Computed values

| Compound | Symmetry | Theory | Remark | Logarithmic volume derivative of the magnetic moment | K [GPa] |
|---|---|---|---|---|---|
| RuCo₂Sc₃ | No. 123 | DFT-r2SCAN | - | 1.97 | 112 |
| InCuTi₂ | No. 139 | DFT-r2SCAN | - | 1.44 | 117 |
| Cs2AgF4 | I4/mmm | DFT-r2SCAN | - | 0.05 | 36.1 |
| Rh₄Ce₄Si₃ | No. 15 | DFT-r2SCAN | - | 1.98 | 87.4 |
| Rh₂PdZnO₆ | No. 65 | DFT-r2SCAN | - | 0.26 | 203 |
| In₅TiZr₆ | No. 10 | DFT-r2SCAN | - | 1.18 | 99.9 |
| Ni₃MnNb₂ | No. 194 | DFT-r2SCAN | - | 1.46 | 196 |
| V3CoNi4 | I4/mmm | DFT-r2SCAN | - | 2.24 | 219 |
| ReCrO₄ | No. 12 | r2SCAN+U | - | 0.97 | 244 |
| FeCoAs | P-62m | DFT-r2SCAN | - | 0.91 | 160 |
| Al₂PtIrFe₂Mn₂ | No. 115 | DFT-r2SCAN | - | 0.86 | 160 |
| FeMn₃La₂Ge₄ | No. 115 | DFT-r2SCAN | - | 0.60 | 80.9 |
| Co₄ScP₂ | No. 136 | DFT-r2SCAN | - | 2.42 | 189 |
| Rh₂CoSe₆ | No. 12 | DFT-r2SCAN | - | 4.17 | 93.9 |
| InMnSc₂C | No. 123 | DFT-r2SCAN | - | 0.71 | 102 |
| Ce₅LaN₆ | No. 12 | DFT-r2SCAN | - | 3.50 | 120 |
| Al₅GaSrBa₄ | No. 187 | DFT-r2SCAN | - | -0.22 | 30.3 |
| Ga₅RuCo₄ | No. 123 | DFT-r2SCAN | - | 4.19 | 177 |
| Ti5Nb | Amm2 | DFT-r2SCAN | - | 5.31 | 110 |
| CrNdOSe₂ | No. 12 | DFT-r2SCAN | 4f moments left out | 0.41 | 100 |
| Al₄Fe₅ | No. 139 | DFT-r2SCAN | - | 0.63 | 138 |
| AuPt₉Fe₂ | No. 123 | DFT-r2SCAN | - | 0.48 | 242 |
| Al₂Mn | No. 141 | DFT-r2SCAN | - | 1.36 | 99.2 |
| Fe2Ni2Cu | C2/m | DFT-r2SCAN | - | 0.46 | 185 |